Computed values

| formula | space group | functional | Ce 5d orbital occupancy per atom | occupied Ce 5d band center relative to the valence band maximum [eV] | Ce 4f orbital occupancy per atom | occupied Ce 4f band center relative to the valence band maximum [eV] | Cu 3d orbital occupancy per atom | occupied Cu 3d band center relative to the valence band maximum [eV] |
|---|---|---|---|---|---|---|---|---|
| CuCe2LiO2Te2 | P-4m2 | r²SCAN | 1.3 | -4.77 | 1.2 | -0.44 | 9.9 | -2.74 |